Relaxed structures from a DFT study of Cu on Al's site in Ga3AlP4 (P-43m)

They can include metastable forms and reference structures, such as a clean host or a free molecule. Learned potentials proposed many of the starting structures, and made any amorphous part.

A periodic cell (Al5CuGa18P24, charge +1, net moment 3 μB), relaxed in HSE06:
48
Lattice="-5.4595 -5.4595 5.4595 -5.4595 5.4595 5.4595 -5.4595 0 -10.9189" pbc="T T T"
P -6.838 1.372 -6.817
Ga -8.197 -2.733 -5.484
Al -5.474 -0.004 -5.449
Ga -8.209 2.74 -5.437
P -9.584 -4.122 -4.122
P -6.844 -1.376 -4.095
P -9.562 1.358 -4.096
P -4.1 1.361 -4.088
Ga -10.95 -2.737 -2.737
Ga -8.193 -0.007 -2.727
Ga -2.741 -0.024 -2.724
Ga -10.897 2.74 -2.74
Ga -5.469 2.72 -2.727
P -6.838 -4.099 -1.375
P -9.557 -1.381 -1.375
P -4.118 -1.365 -1.361
P -12.292 1.372 -1.38
P -6.83 1.357 -1.359
P -9.565 4.103 -1.359
Ga -8.199 -2.742 -0.002
Al -10.923 -0.003 -0.016
Al -5.474 -0.002 0.014
Cu -0.013 -0.004 0.005
Ga -8.199 2.721 -0.003
P -1.362 -1.345 1.348
P -12.279 -1.364 1.358
P -6.837 -1.382 1.371
P -9.564 1.357 1.358
P -4.107 1.374 1.38
P -6.835 4.102 1.357
Ga -5.447 -2.735 2.733
Ga -13.656 -0.025 2.722
Ga -8.204 -0.009 2.723
Ga -2.735 0.018 2.731
Ga -10.93 2.72 2.722
Ga -5.5 2.743 2.738
P -6.812 -4.121 4.119
P -9.555 -1.377 4.091
P -4.102 -1.365 4.092
P -6.837 1.358 4.092
Al -10.924 -0.007 5.447
Ga -8.189 2.739 5.434
Ga -8.198 -2.734 5.48
Al -5.471 0.003 5.459
P -6.838 -1.364 6.828
P -9.563 1.371 6.816
Ga -8.204 0.02 8.185
P -9.585 -1.334 9.579

A periodic cell (Al5CuGa18P24, net moment 2 μB), relaxed in HSE06:
48
Lattice="-5.4595 -5.4595 5.4595 -5.4595 5.4595 5.4595 -5.4595 0 -10.9189" pbc="T T T"
P -6.824 1.359 -6.826
Ga -8.196 -2.749 -5.482
Al -5.459 -0.001 -5.46
Ga -8.186 2.753 -5.486
P -9.581 -4.139 -4.149
P -6.838 -1.37 -4.107
P -9.551 1.393 -4.106
P -4.089 1.364 -4.086
Ga -10.93 -2.764 -2.763
Ga -13.618 -0.012 -2.753
Ga -10.924 2.782 -2.77
Ga -5.467 -2.727 -2.736
Ga -8.195 0.009 -2.739
Ga -2.727 -0.009 -2.707
P -6.837 -4.093 -1.375
P -9.559 -1.377 -1.386
P -4.111 -1.366 -1.36
P -14.979 -1.286 -1.351
P -12.271 1.382 -1.397
P -6.821 1.362 -1.36
P -9.552 4.102 -1.369
Ga -8.193 -2.725 0
Al -10.92 0.007 -0.021
Al -5.463 0 0.019
Ga -8.186 2.735 0
P -12.271 -1.365 1.353
P -6.822 -1.382 1.389
P -1.397 -1.272 1.353
P -9.556 1.364 1.358
P -4.112 1.379 1.385
P -6.822 4.106 1.373
Ga -10.915 -2.724 2.732
Ga -13.653 -0.014 2.705
Ga -8.187 0.009 2.738
Ga -5.453 -2.769 2.767
Ga -2.762 -0.001 2.75
Ga -5.443 2.779 2.763
P -9.551 -1.36 4.104
P -4.117 -1.367 4.114
P -6.824 1.395 4.101
P -6.815 -4.136 4.165
Cu -5.455 5.374 5.446
Ga -8.194 -2.739 5.474
Al -10.923 0.008 5.46
Al -5.46 0.023 5.458
Ga -8.186 2.76 5.474
P -6.803 -1.367 6.8
P -9.549 1.364 6.829

A periodic cell (Al5CuGa18P24, charge -2), relaxed in HSE06:
48
Lattice="-5.4595 -5.4595 5.4595 -5.4595 5.4595 5.4595 -5.4595 0 -10.9189" pbc="T T T"
P -6.823 1.354 -6.853
Al -5.46 0.008 -5.486
Ga -8.215 2.747 -5.528
Ga -8.228 -2.756 -5.417
P -9.6 -4.137 -4.138
P -6.815 -1.348 -4.101
P -9.561 1.386 -4.102
Ga -10.878 -2.756 -2.765
Ga -10.986 2.744 -2.752
Ga -5.459 -2.709 -2.717
Ga -13.675 -0.064 -2.699
Ga -8.199 0.013 -2.742
Ga -2.695 0.055 -2.705
P -6.818 -4.092 -1.352
P -4.069 -1.361 -1.365
P -9.563 -1.343 -1.357
P -12.305 1.355 -1.351
P -6.821 1.373 -1.369
P -9.559 4.09 -1.383
Ga -8.191 -2.711 -0.001
Al -10.941 0.006 0.009
Al -5.44 0.006 -0.01
Cu -0.001 0.001 0
Ga -8.19 2.748 -0.001
P -4.075 1.356 1.349
P -9.563 -4.092 1.351
P -12.312 -1.362 1.363
P -6.818 -1.343 1.355
P -9.559 1.374 1.367
P -6.822 4.09 1.383
Ga -10.922 -2.709 2.715
Ga -2.706 -0.063 2.695
Ga -8.182 0.014 2.74
Ga -13.685 0.053 2.703
Ga -5.501 -2.755 2.761
Ga -5.394 2.744 2.751
P -6.776 -4.137 4.135
P -4.104 -1.371 4.102
P -9.565 -1.348 4.1
P -6.82 1.386 4.101
P -4.147 4.137 4.142
Ga -8.151 -2.756 5.412
Al -10.922 0.007 5.484
Al -5.46 -0.002 5.459
Ga -8.167 2.747 5.524
P -6.816 -1.372 6.814
P -9.558 1.353 6.849
P -6.774 4.136 6.775

A periodic cell (Al5CuGa18P24, charge -1, net moment 1 μB), relaxed in HSE06:
48
Lattice="-5.4595 -5.4595 5.4595 -5.4595 5.4595 5.4595 -5.4595 0 -10.9189" pbc="T T T"
P -6.841 1.374 -6.827
Al -5.482 0.004 -5.474
Ga -8.214 2.785 -5.5
Cu -10.908 5.449 -5.459
Ga -8.222 -2.784 -5.433
P -9.568 -4.179 -4.094
P -6.839 -1.368 -4.106
P -9.564 1.4 -4.11
P -4.116 1.371 -4.114
Ga -10.888 -2.775 -2.757
Ga -13.621 -0.029 -2.753
Ga -10.946 2.789 -2.766
Ga -5.465 -2.72 -2.73
Ga -8.203 0.015 -2.748
Ga -2.745 0.014 -2.748
P -9.56 -1.358 -1.373
P -4.103 -1.355 -1.37
P -12.28 1.379 -1.386
P -6.826 1.364 -1.368
P -9.556 4.106 -1.365
P -6.806 -4.086 -1.344
Ga -8.191 -2.715 0
Al -10.924 0.014 -0.011
Al -5.463 0.001 0.009
Ga -8.191 2.737 -0.005
P -1.371 -1.258 1.349
P -12.284 -1.35 1.36
P -6.818 -1.374 1.385
P -9.554 1.366 1.366
P -4.107 1.368 1.373
P -6.825 4.102 1.358
Ga -10.921 -2.716 2.723
Ga -13.637 0.024 2.742
Ga -8.179 0.011 2.745
Ga -2.759 -0.017 2.748
Ga -5.426 2.78 2.747
Ga -5.477 -2.792 2.767
P -6.825 -4.195 4.11
P -9.543 -1.369 4.104
P -4.119 -1.392 4.119
P -6.815 1.397 4.099
Ga -8.162 -2.783 5.437
Al -10.901 0.007 5.471
Al -5.462 0.008 5.457
Ga -8.165 2.784 5.481
P -6.797 -1.393 6.797
P -9.53 1.373 6.823
P -9.561 -1.274 9.548

A periodic cell (Al5CuGa18P24, charge +2, net moment 2 μB), relaxed in HSE06:
48
Lattice="-5.4595 -5.4595 5.4595 -5.4595 5.4595 5.4595 -5.4595 0 -10.9189" pbc="T T T"
P -6.844 1.383 -6.801
Ga -8.194 -2.757 -5.496
Al -5.482 -0.008 -5.445
Ga -8.196 2.773 -5.425
P -9.577 -4.183 -4.095
P -6.856 -1.393 -4.096
P -9.55 1.376 -4.102
P -4.107 1.367 -4.099
Ga -2.767 -0.033 -2.759
Ga -10.856 2.78 -2.751
Ga -10.948 -2.756 -2.738
Ga -8.187 -0.003 -2.731
Ga -5.456 2.723 -2.722
P -6.821 -4.089 -1.365
P -9.549 -1.388 -1.387
P -4.128 -1.353 -1.365
P -15.009 -1.278 -1.353
P -12.269 1.39 -1.4
P -6.822 1.356 -1.363
P -9.549 4.115 -1.343
Ga -8.195 -2.74 -0.003
Al -10.898 0.006 -0.023
Al -5.481 -0.001 0.025
Ga -8.183 2.717 -0.002
P -6.823 4.122 1.347
P -12.253 -1.351 1.359
P -6.835 -1.394 1.387
P -1.371 -1.272 1.372
P -9.549 1.364 1.36
P -4.12 1.387 1.391
Ga -5.437 -2.757 2.736
Ga -8.194 -0.002 2.728
Ga -10.923 2.718 2.719
Ga -5.508 2.777 2.739
Ga -13.611 -0.038 2.751
Ga -2.763 0.049 2.762
P -6.835 -4.171 4.116
P -9.534 -1.379 4.095
P -4.111 -1.382 4.104
P -6.823 1.379 4.099
Al -10.898 0.003 5.441
Ga -8.167 2.783 5.412
Ga -8.196 -2.746 5.486
Al -5.46 0.018 5.46
P -6.811 -1.379 6.81
P -9.533 1.389 6.812
Ga -8.149 0.035 8.148
Cu -10.921 0 10.909

A periodic cell (Al5CuGa18P24, charge +4), relaxed in HSE06 with forces of up to 0.11 eV/Å left:
48
Lattice="-5.4595 -5.4595 5.4595 -5.4595 5.4595 5.4595 -5.4595 0 -10.9189" pbc="T T T"
P -6.848 1.367 -6.816
Ga -8.175 -2.745 -5.512
Al -5.485 -0.02 -5.45
Ga -8.197 2.747 -5.412
P -9.56 -4.199 -4.139
P -6.851 -1.391 -4.098
P -9.555 1.36 -4.104
P -4.114 1.362 -4.105
Ga -2.792 -0.06 -2.768
Ga -10.852 2.768 -2.762
Ga -10.964 -2.768 -2.748
Ga -8.182 -0.025 -2.726
Ga -5.466 2.695 -2.726
P -9.541 -1.411 -1.398
P -4.148 -1.355 -1.368
P -12.269 1.381 -1.406
P -6.832 1.354 -1.365
P -9.559 4.113 -1.354
P -15.028 -1.278 -1.322
Ga -8.198 -2.77 -0.012
Al -10.902 -0.015 -0.046
Al -5.498 -0.011 0.028
Cu -0.019 0.007 -0.007
Ga -8.197 2.701 -0.013
P -12.251 -1.356 1.349
P -1.388 -1.303 1.332
P -9.556 1.354 1.347
P -6.837 4.117 1.341
P -6.85 -1.41 1.377
P -4.13 1.384 1.396
Ga -5.44 -2.765 2.725
Ga -13.605 -0.066 2.75
Ga -8.21 -0.029 2.705
Ga -2.771 0.043 2.747
Ga -10.929 2.693 2.706
Ga -5.545 2.77 2.744
P -6.84 -4.192 4.12
P -9.548 -1.39 4.075
P -4.115 -1.394 4.091
P -12.285 1.363 4.08
P -6.842 1.357 4.089
Al -10.91 -0.018 5.429
Ga -8.196 2.75 5.392
Ga -8.221 -2.745 5.492
Al -5.468 -0.001 5.454
P -6.829 -1.39 6.813
P -9.555 1.366 6.805
Ga -8.166 0.046 8.152

A periodic cell (Al5CuGa18P24, charge +3, net moment 1 μB), relaxed in HSE06:
48
Lattice="-5.4595 -5.4595 5.4595 -5.4595 5.4595 5.4595 -5.4595 0 -10.9189" pbc="T T T"
P -6.837 1.384 -6.803
Ga -8.183 -2.747 -5.506
Al -5.478 -0.008 -5.441
Ga -8.187 2.759 -5.418
P -9.572 -4.166 -4.122
P -6.854 -1.384 -4.097
P -9.551 1.379 -4.102
P -4.1 1.371 -4.088
Ga -10.852 2.78 -2.757
Ga -10.953 -2.762 -2.746
Ga -2.767 -0.05 -2.748
Ga -8.183 -0.008 -2.724
Ga -5.458 2.719 -2.719
P -6.828 -4.084 -1.376
P -9.547 -1.39 -1.387
P -4.136 -1.352 -1.361
P -12.27 1.397 -1.409
P -6.82 1.36 -1.357
P -14.995 -1.267 -1.35
P -9.552 4.122 -1.346
Ga -8.194 -2.747 -0.002
Al -10.902 0.01 -0.035
Al -5.478 0.001 0.035
Ga -8.186 2.716 -0.004
P -6.822 4.126 1.35
P -6.833 -1.398 1.391
P -12.247 -1.347 1.354
P -1.39 -1.261 1.359
P -9.55 1.364 1.356
P -4.118 1.395 1.402
Ga -5.427 -2.765 2.746
Ga -13.613 -0.052 2.743
Ga -8.196 -0.01 2.722
Ga -10.922 2.716 2.715
Ga -5.517 2.771 2.743
Ga -2.767 0.05 2.768
P -6.83 -4.166 4.142
P -9.536 -1.375 4.095
P -4.112 -1.374 4.105
P -6.827 1.381 4.1
Al -10.904 0.002 5.437
Ga -8.179 2.77 5.408
Ga -8.202 -2.743 5.496
Al -5.462 0.013 5.46
Cu -5.455 5.427 5.452
P -6.812 -1.372 6.812
P -9.541 1.388 6.81
Ga -8.147 0.041 8.141

A periodic cell (Al5CuGa18P24), relaxed in HSE06:
48
Lattice="-5.4595 -5.4595 5.4595 -5.4595 5.4595 5.4595 -5.4595 0 -10.9189" pbc="T T T"
P -6.878 1.384 -6.81
Ga -8.233 -2.82 -5.457
Al -5.514 -0.01 -5.471
Ga -8.226 2.817 -5.469
P -9.554 -4.258 -4.073
P -6.875 -1.397 -4.113
P -9.573 1.408 -4.112
P -4.142 1.366 -4.13
Ga -10.918 -2.817 -2.761
Ga -13.581 -0.01 -2.794
Ga -8.214 0.006 -2.751
Ga -2.797 -0.014 -2.788
Ga -10.924 2.814 -2.764
Ga -5.478 -2.731 -2.737
Ga -5.463 2.729 -2.728
P -9.569 -1.391 -1.396
P -4.128 -1.357 -1.373
P -12.27 1.384 -1.405
P -6.836 1.351 -1.367
P -9.558 4.104 -1.346
Ga -8.2 -2.728 -0.002
Al -10.918 0.001 -0.023
Al -5.482 -0.005 0.022
Ga -8.198 2.715 0.001
P -6.836 4.105 1.347
P -12.271 -1.353 1.37
P -6.828 -1.397 1.397
P -1.4 -1.198 1.39
P -9.561 1.349 1.37
P -4.132 1.383 1.394
Ga -5.479 -2.82 2.763
Ga -13.602 -0.013 2.784
Ga -8.183 0.004 2.75
Ga -2.817 0.005 2.791
Ga -5.464 2.813 2.757
P -6.856 -4.26 4.08
P -9.532 -1.392 4.11
P -4.147 -1.418 4.133
P -12.257 1.367 4.127
P -6.823 1.41 4.107
Ga -8.17 -2.814 5.446
Al -10.885 -0.003 5.471
Al -5.471 0.015 5.458
Ga -8.165 2.82 5.463
Cu -5.467 5.447 5.456
P -6.79 -1.421 6.781
P -9.514 1.387 6.816
P -9.54 -1.206 9.534

A periodic cell (Al5CuGa18P24, charge +1, net moment 3 μB), relaxed in DD-RSH-CAM with forces of up to 0.16 eV/Å left:
48
Lattice="-5.4595 -5.4595 5.4595 -5.4595 5.4595 5.4595 -5.4595 0 -10.9189" pbc="T T T"
P -6.835 1.369 -6.814
Ga -8.195 -2.731 -5.484
Al -5.474 -0.004 -5.45
Ga -8.207 2.739 -5.437
P -9.577 -4.118 -4.116
P -6.839 -1.372 -4.097
P -9.563 1.354 -4.098
P -4.105 1.359 -4.093
Ga -10.949 -2.736 -2.736
Ga -8.192 -0.007 -2.726
Ga -2.745 -0.024 -2.728
Ga -10.896 2.739 -2.739
Ga -5.469 2.72 -2.727
P -9.56 -1.377 -1.371
P -4.122 -1.363 -1.359
P -12.289 1.369 -1.377
P -6.827 1.354 -1.356
P -9.567 4.106 -1.355
Ga -8.199 -2.742 -0.003
Al -10.924 -0.003 -0.016
Al -5.473 -0.001 0.014
Cu -0.015 -0.002 0.005
Ga -8.199 2.721 -0.004
P -12.275 -1.361 1.356
P -6.835 -1.378 1.367
P -1.367 -1.349 1.352
P -9.567 1.354 1.355
P -4.11 1.371 1.377
P -6.833 4.104 1.354
Ga -5.448 -2.734 2.731
Ga -13.652 -0.026 2.725
Ga -8.204 -0.01 2.722
Ga -2.737 0.018 2.733
Ga -10.929 2.72 2.722
Ga -5.501 2.742 2.737
P -6.818 -4.118 4.113
P -9.559 -1.374 4.093
P -4.106 -1.362 4.096
P -12.293 1.358 4.09
P -6.835 1.354 4.094
Al -10.924 -0.007 5.448
Ga -8.191 2.737 5.433
Ga -8.2 -2.732 5.48
Al -5.471 0.004 5.459
P -6.834 -1.361 6.824
P -9.566 1.367 6.814
Ga -8.201 0.019 8.183
P -9.583 -1.336 9.577

A periodic cell (Al5CuGa18P24, charge -2), relaxed in DD-RSH-CAM:
48
Lattice="-5.4595 -5.4595 5.4595 -5.4595 5.4595 5.4595 -5.4595 0 -10.9189" pbc="T T T"
P -9.56 -1.36 -6.816
P -6.817 1.351 -6.838
Al -5.459 0.009 -5.475
Ga -8.214 2.742 -5.52
Ga -8.223 -2.754 -5.421
P -9.586 -4.121 -4.122
P -6.816 -1.348 -4.103
P -9.565 1.372 -4.104
P -12.247 4.117 -4.129
Ga -10.887 -2.753 -2.763
Ga -5.46 -2.709 -2.716
Ga -8.198 0.013 -2.739
Ga -2.701 0.046 -2.707
Ga -10.976 2.741 -2.748
P -6.822 -4.092 -1.35
P -4.081 -1.358 -1.355
P -9.571 -1.343 -1.36
P -12.295 1.352 -1.351
P -6.816 1.372 -1.366
P -9.562 4.099 -1.372
Ga -8.19 -2.703 -0.002
Al -10.936 0.009 0.007
Al -5.446 0.009 -0.007
Ga -8.192 2.747 -0.002
P -9.558 -4.092 1.349
P -4.084 1.353 1.349
P -12.299 -1.359 1.354
P -6.809 -1.342 1.358
P -9.565 1.372 1.365
P -6.819 4.097 1.369
Ga -10.921 -2.71 2.714
Ga -2.703 -0.057 2.697
Ga -13.679 0.047 2.704
Ga -8.183 0.013 2.737
Ga -5.404 2.742 2.745
Ga -5.493 -2.752 2.76
P -6.793 -4.122 4.118
P -9.565 -1.348 4.102
P -6.815 1.372 4.101
P -4.134 4.118 4.127
Ga -8.156 -2.754 5.417
Cu -5.461 -5.458 5.458
Al -10.922 0.009 5.474
Al -5.461 -0.007 5.459
Ga -8.166 2.741 5.516
P -6.82 -1.362 6.815
P -9.563 1.352 6.835
Ga -8.218 -0.056 8.219

A periodic cell (Al5CuGa18P24, charge -1, net moment 1 μB), relaxed in DD-RSH-CAM with forces of up to 0.16 eV/Å left:
48
Lattice="-5.4595 -5.4595 5.4595 -5.4595 5.4595 5.4595 -5.4595 0 -10.9189" pbc="T T T"
P -6.833 1.366 -6.829
Al -5.477 0.004 -5.475
Ga -8.201 2.762 -5.492
Cu -10.913 5.454 -5.461
Ga -8.207 -2.761 -5.437
P -9.541 -4.142 -4.079
P -6.826 -1.358 -4.103
P -9.568 1.39 -4.106
P -4.12 1.372 -4.121
Ga -13.621 -0.02 -2.755
Ga -2.748 0.019 -2.751
Ga -10.892 -2.759 -2.748
Ga -5.461 -2.719 -2.728
Ga -8.199 0.015 -2.745
Ga -10.953 2.763 -2.746
P -9.559 -1.351 -1.368
P -4.1 -1.354 -1.366
P -12.277 1.361 -1.365
P -6.824 1.364 -1.366
P -9.561 4.1 -1.362
P -6.805 -4.085 -1.342
Ga -8.191 -2.712 0
Al -10.92 0.006 -0.002
Al -5.458 0.006 0
Ga -8.192 2.734 -0.004
P -12.281 -1.353 1.362
P -6.819 -1.352 1.365
P -1.375 -1.304 1.37
P -9.556 1.365 1.364
P -4.104 1.364 1.365
P -6.827 4.101 1.358
Ga -5.485 -2.763 2.744
Ga -10.92 -2.718 2.725
Ga -13.633 0.017 2.75
Ga -8.182 0.011 2.742
Ga -2.757 -0.022 2.747
Ga -5.431 2.762 2.738
P -6.834 -4.149 4.082
P -9.556 -1.357 4.102
P -4.123 -1.383 4.118
P -6.817 1.389 4.103
Ga -8.173 -2.766 5.429
Al -10.911 0.004 5.471
Al -5.464 0.009 5.458
Ga -8.176 2.766 5.487
P -6.802 -1.387 6.796
P -9.547 1.366 6.82
P -9.539 -1.313 9.536

A periodic cell (Al5CuGa18P24, charge +2, net moment 2 μB), relaxed in DD-RSH-CAM with forces of up to 0.15 eV/Å left:
48
Lattice="-5.4595 -5.4595 5.4595 -5.4595 5.4595 5.4595 -5.4595 0 -10.9189" pbc="T T T"
P -6.83 -1.369 -9.531
Ga -8.18 0.025 -8.176
P -6.819 1.37 -6.806
Ga -8.185 -2.721 -5.508
Al -10.917 0.008 -5.459
Al -5.453 -0.001 -5.44
Ga -8.191 2.728 -5.427
P -9.564 -4.082 -4.117
P -6.831 -1.367 -4.096
P -9.552 1.357 -4.092
Ga -10.967 -2.731 -2.741
Ga -8.184 -0.009 -2.727
Ga -2.721 -0.025 -2.717
Ga -10.88 2.729 -2.724
Ga -5.461 2.72 -2.722
P -6.838 -4.093 -1.382
P -9.556 -1.369 -1.369
P -4.106 -1.357 -1.356
P -12.282 1.371 -1.377
P -6.815 1.357 -1.352
P -14.996 -1.346 -1.349
P -9.559 4.106 -1.346
Ga -8.193 -2.738 -0.005
Al -10.924 0.001 -0.009
Al -5.457 0.005 0.009
Ga -8.184 2.722 0.004
P -9.563 1.361 1.349
P -9.549 -4.089 1.375
P -12.266 -1.36 1.358
P -6.827 -1.361 1.354
P -4.089 1.372 1.374
P -6.815 4.11 1.36
Ga -5.43 -2.709 2.714
Ga -13.663 -0.048 2.713
Ga -8.199 -0.003 2.718
Ga -10.916 2.724 2.723
Ga -5.493 2.734 2.736
P -6.811 -4.045 4.1
P -9.559 -1.356 4.09
P -4.098 -1.344 4.092
P -6.822 1.359 4.096
Al -10.923 -0.002 5.446
Ga -8.18 2.731 5.432
Cu -5.491 5.443 5.434
Ga -8.202 -2.71 5.482
P -6.83 -1.341 6.82
P -9.568 1.369 6.81
Ga -8.191 0.032 8.183

A periodic cell (Al5CuGa18P24, charge +4), relaxed in DD-RSH-CAM:
48
Lattice="-5.4595 -5.4595 5.4595 -5.4595 5.4595 5.4595 -5.4595 0 -10.9189" pbc="T T T"
P -6.843 1.358 -6.819
Ga -8.166 -2.74 -5.522
Al -5.478 -0.02 -5.458
Ga -8.19 2.743 -5.413
P -9.526 -4.176 -4.126
P -6.843 -1.38 -4.109
P -9.556 1.358 -4.111
P -4.116 1.359 -4.113
Ga -10.965 -2.769 -2.75
Ga -2.795 -0.062 -2.769
Ga -10.843 2.771 -2.766
Ga -8.188 -0.026 -2.733
Ga -5.458 2.689 -2.722
P -9.546 -1.405 -1.393
P -4.153 -1.358 -1.37
P -6.833 1.348 -1.365
P -12.255 1.379 -1.405
P -9.554 4.114 -1.354
P -15.002 -1.288 -1.339
Ga -8.198 -2.767 -0.013
Al -10.898 -0.017 -0.038
Al -5.5 -0.012 0.021
Cu -0.022 0.012 0
Ga -8.197 2.697 -0.013
P -6.842 4.116 1.34
P -12.242 -1.36 1.352
P -6.845 -1.406 1.371
P -1.42 -1.32 1.353
P -9.554 1.349 1.351
P -4.143 1.383 1.394
Ga -5.437 -2.766 2.725
Ga -13.6 -0.069 2.748
Ga -8.205 -0.033 2.712
Ga -10.937 2.691 2.701
Ga -5.553 2.773 2.748
Ga -2.785 0.046 2.751
P -6.869 -4.172 4.104
P -9.556 -1.381 4.086
P -4.125 -1.391 4.099
P -12.282 1.359 4.088
P -6.843 1.358 4.094
Al -10.919 -0.021 5.435
Ga -8.207 2.743 5.391
Ga -8.226 -2.742 5.499
Al -5.47 0.004 5.454
P -6.821 -1.385 6.808
P -9.561 1.355 6.806
Ga -8.154 0.049 8.152

A periodic cell (Al5CuGa18P24, charge +3, net moment 1 μB), relaxed in DD-RSH-CAM:
48
Lattice="-5.4595 -5.4595 5.4595 -5.4595 5.4595 5.4595 -5.4595 0 -10.9189" pbc="T T T"
P -6.832 1.375 -6.808
Ga -8.178 -2.741 -5.511
Al -5.472 -0.011 -5.451
Ga -8.175 2.756 -5.421
P -9.549 -4.142 -4.104
P -6.842 -1.377 -4.104
P -9.55 1.386 -4.107
P -4.106 1.365 -4.097
Ga -13.593 0.041 -2.781
Ga -2.768 -0.05 -2.75
Ga -10.852 2.781 -2.755
Ga -10.95 -2.756 -2.742
Ga -8.186 -0.007 -2.735
Ga -5.455 2.715 -2.717
P -6.823 -4.089 -1.366
P -9.546 -1.379 -1.379
P -4.141 -1.352 -1.368
P -14.969 -1.285 -1.368
P -12.261 1.392 -1.401
P -6.821 1.352 -1.357
P -9.547 4.117 -1.343
Ga -8.195 -2.746 -0.002
Al -10.903 0.005 -0.025
Al -5.478 -0.002 0.027
Ga -8.184 2.711 -0.001
P -6.825 4.124 1.35
P -6.835 -1.388 1.386
P -12.245 -1.346 1.364
P -1.412 -1.28 1.372
P -9.552 1.357 1.357
P -4.125 1.388 1.395
Ga -5.426 -2.76 2.742
Ga -13.614 -0.051 2.746
Ga -8.194 -0.007 2.733
Ga -10.927 2.712 2.713
Ga -5.516 2.771 2.742
Ga -2.777 0.049 2.769
P -6.854 -4.144 4.123
P -9.548 -1.367 4.1
P -4.122 -1.37 4.113
P -6.825 1.386 4.106
Al -10.91 -0.001 5.445
Ga -8.192 2.767 5.408
Cu -5.453 5.426 5.45
Ga -8.209 -2.738 5.498
Al -5.462 0.022 5.463
P -6.803 -1.371 6.803
P -9.545 1.376 6.814

A periodic cell (Al5CuGa18P24), relaxed in DD-RSH-CAM with forces of up to 0.12 eV/Å left:
48
Lattice="-5.4595 -5.4595 5.4595 -5.4595 5.4595 5.4595 -5.4595 0 -10.9189" pbc="T T T"
P -6.877 1.382 -6.807
Ga -8.232 -2.821 -5.457
Al -5.516 -0.011 -5.473
Ga -8.226 2.819 -5.47
P -9.547 -4.259 -4.066
P -6.872 -1.394 -4.116
P -9.575 1.407 -4.115
P -4.15 1.365 -4.137
Ga -10.916 -2.818 -2.759
Ga -13.574 -0.01 -2.801
Ga -8.215 0.006 -2.752
Ga -2.803 -0.014 -2.794
Ga -10.924 2.814 -2.764
Ga -5.478 -2.732 -2.738
Ga -5.463 2.729 -2.726
P -9.572 -1.388 -1.393
P -4.132 -1.355 -1.371
P -6.833 1.347 -1.364
P -12.265 1.381 -1.403
P -9.56 4.106 -1.342
Ga -8.2 -2.727 -0.002
Al -10.918 0.001 -0.023
Al -5.482 -0.005 0.021
Ga -8.198 2.713 0.001
P -6.834 4.108 1.343
P -12.267 -1.35 1.368
P -6.826 -1.393 1.394
P -1.407 -1.197 1.398
P -9.563 1.345 1.368
P -4.138 1.381 1.391
Ga -5.481 -2.821 2.761
Ga -13.595 -0.014 2.791
Ga -8.182 0.003 2.751
Ga -2.825 0.006 2.798
Ga -5.464 2.814 2.756
P -6.862 -4.26 4.073
P -9.534 -1.389 4.113
P -4.155 -1.419 4.139
P -12.25 1.366 4.134
P -6.82 1.409 4.11
Ga -8.171 -2.815 5.445
Al -10.883 -0.003 5.473
Al -5.471 0.018 5.458
Ga -8.165 2.821 5.463
Cu -5.468 5.447 5.458
P -6.783 -1.422 6.774
P -9.515 1.384 6.813
P -9.533 -1.204 9.527

A periodic cell (Al5CuGa18P24), relaxed in DD-RSH-CAM with forces of up to 0.13 eV/Å left:
48
Lattice="-5.4595 -5.4595 5.4595 -5.4595 5.4595 5.4595 -5.4595 0 -10.9189" pbc="T T T"
P -6.836 1.366 -6.826
Al -5.488 -0.007 -5.477
Ga -8.2 2.759 -5.483
Ga -8.207 -2.757 -5.447
P -9.544 -4.15 -4.069
P -6.833 -1.369 -4.103
P -9.557 1.365 -4.113
P -4.129 1.358 -4.127
Ga -2.766 -0.002 -2.767
Ga -10.898 -2.754 -2.747
Ga -13.649 -0.036 -2.725
Ga -8.197 0.001 -2.738
Ga -10.88 2.734 -2.731
P -9.569 -1.356 -1.369
P -4.122 -1.357 -1.375
P -12.29 1.358 -1.368
P -6.822 1.354 -1.368
P -9.55 4.103 -1.35
P -6.817 -4.093 -1.344
P -15.044 -1.321 -1.323
Ga -8.205 -2.728 -0.006
Al -10.916 0.002 0.003
Al -5.471 -0.004 0.005
Ga -8.184 2.722 0
P -12.281 -1.355 1.362
P -6.832 -1.369 1.366
P -1.449 -1.409 1.423
P -9.559 1.361 1.363
P -4.125 1.369 1.362
P -6.826 4.103 1.357
Ga -5.481 -2.76 2.74
Ga -10.923 -2.727 2.723
Ga -13.628 0.006 2.747
Ga -8.191 0.003 2.733
Ga -2.77 0.027 2.744
Ga -10.932 2.721 2.724
Ga -5.439 2.77 2.746
P -6.894 -4.133 4.071
P -9.567 -1.352 4.098
P -4.127 -1.388 4.116
P -6.812 1.368 4.091
Cu -5.443 -5.397 5.429
Ga -8.202 -2.741 5.439
Ga -8.205 2.725 5.418
Al -10.924 0.005 5.459
Al -5.48 -0.004 5.471
P -6.822 -1.386 6.814
P -9.555 1.349 6.837

A periodic cell (Al5CuGa18P24, net moment 2 μB), relaxed in DD-RSH-CAM:
48
Lattice="-5.4595 -5.4595 5.4595 -5.4595 5.4595 5.4595 -5.4595 0 -10.9189" pbc="T T T"
P -6.824 1.356 -6.818
Ga -8.188 -2.715 -5.498
Al -5.448 0.012 -5.46
Ga -8.194 2.74 -5.481
P -6.825 -1.35 -4.107
P -9.567 1.384 -4.105
P -9.503 -4.046 -4.048
Ga -10.959 -2.722 -2.735
Ga -5.457 -2.718 -2.734
Ga -8.202 0.015 -2.744
Ga -2.712 0.014 -2.713
Ga -10.946 2.747 -2.737
P -6.822 -4.092 -1.365
P -9.566 -1.353 -1.366
P -4.1 -1.356 -1.362
P -14.967 -1.337 -1.395
P -12.281 1.359 -1.368
P -6.82 1.358 -1.361
P -9.565 4.092 -1.355
Ga -8.193 -2.722 -0.004
Al -10.928 0.009 0.006
Al -5.457 0 0.003
Ga -8.187 2.73 0.004
P -9.551 -4.093 1.361
P -12.274 -1.369 1.356
P -6.822 -1.36 1.361
P -1.4 -1.333 1.4
P -9.562 1.364 1.361
P -4.1 1.368 1.355
P -6.821 4.107 1.361
Ga -5.484 -2.75 2.743
Ga -10.913 -2.732 2.732
Ga -13.642 -0.039 2.738
Ga -8.184 0.011 2.735
Ga -2.757 0.001 2.746
Ga -5.445 2.751 2.732
P -6.789 -4.126 4.134
P -9.553 -1.357 4.097
P -4.128 -1.355 4.101
P -6.817 1.386 4.104
Ga -8.178 -2.749 5.435
Cu -5.492 5.344 5.428
Al -10.916 -0.005 5.458
Al -5.462 0.014 5.458
Ga -8.187 2.749 5.479
P -6.82 -1.357 6.791
P -9.571 1.363 6.817
Ga -8.173 0 8.16
